| crystal | functional | Ga-H bond distance to the departing ligand in the reactant complex [Å] | cumulative Wiberg-Mayer bond order of the leaving ligand to the remaining fragment | relaxed force constant of the bond that breaks [N/m] | net Bader charge on the leaving group in the reactant [e] | D_e to unrelaxed fragments [kJ/mol] |
|---|---|---|---|---|---|---|
| gas-phase reaction GaH(NMe2)2 → Ga(NMe2)2 + H | PBE0-D3(BJ) | 1.542 | 0.93 | 236 | -0.38 | 352 |